DFT results

Y2ZnNiSe5 in P1 / r²SCAN+rVV10 / calculated band gap: 0.00 eV
ZrCa6Si4 in P-43m, no. 215 / HSE06 / calculated band gap: 1.44 eV
Zr5GaBi2 in I4/mcm / r²SCAN+rVV10 / calculated band gap: 0.00 eV
InPbTeI in Pmm2, no. 25 / HSE06 / calculated band gap: 0.00 eV